{"formula": "RbTlK2Cd2O4", "sg": "P4mm", "case": "2 + 2 superlattice", "xc": "SCAN+rVV10", "remark": "doubtful: it includes the strain energy of another functional's geometry", "ΔE_f [eV per atom]": -1.1}
{"formula": "HgAsP", "sg": "No. 160", "xc": "GGA-PBEsol", "ΔE_f [eV per atom]": 0.1}
{"formula": "AlScCu2O4", "sg": "No. 166", "case": "m/n superlattice, m = 2, n = 2", "xc": "GGA-PBEsol", "V/N [Å³ per atom]": 11}
{"formula": "HfSb2", "sg": "P4/nmm", "xc": "rSCAN", "remark": "doubtful: it includes the strain energy of another functional's geometry", "ΔE_f [eV per atom]": -0.4}
{"formula": "Ga2Pd2ScLa", "sg": "No. 164", "xc": "GGA-PBEsol", "N(E) within ~0.4 eV of E_F [states/eV per atom]": 0.684}
{"formula": "CoFeTa4", "sg": "No. 97", "xc": "MS2", "N(E) within ~0.4 eV of E_F [states/eV per atom]": 0.979}
{"formula": "TaNbN2", "sg": "Pmma", "case": "3 + 3 superlattice", "xc": "GGA-PBEsol", "ΔE_f [eV per atom]": -1.3}
{"formula": "GaPdNiSrSi", "sg": "No. 129", "case": "m/n superlattice, m = 1, n = 1", "xc": "r²SCAN", "ΔE_f [eV per atom]": -0.7}
{"formula": "SnGaBaH", "sg": "No. 156", "xc": "HSE03", "calculated energy band gap [eV]": 0.7}
{"formula": "ZrAuGa", "sg": "P63/mmc", "xc": "HSE06", "calculated energy band gap [eV]": 0.0}
{"formula": "Ni2Pd2Si", "sg": "Cmm2", "case": "2 + 2 superlattice", "xc": "PET-OMat-S (machine-learned potential)", "ΔE_f [eV per atom]": -0.3}
{"formula": "ordered CuAl0.5Ga0.5O2", "sg": "No. 10", "case": "m/n superlattice, m = 1, n = 1", "xc": "GGA-PBEsol", "orientationally averaged electronic relative permittivity ε_r,∞": 5.872, "orientationally averaged refractive index in the long-wavelength limit": 2.423}
{"formula": "Au5Ag5Pt2", "sg": "No. 51", "case": "m/n superlattice, m = 2, n = 2", "xc": "EAM (force field)", "V/N [Å³ per atom]": 16}
{"formula": "NiFeRh2Zr8", "sg": "No. 90", "case": "m/n superlattice, m = 2, n = 2", "xc": "GGA-PBEsol", "ΔE_f [eV per atom]": -0.4}
{"formula": "Zr2C", "sg": "No. 164", "xc": "rSCAN", "V/N [Å³ per atom]": 17}
{"formula": "InPtBaGe2", "sg": "No. 107", "xc": "PET-MAD-S 1.6 (machine-learned potential)", "ΔE_f [eV per atom]": -0.7}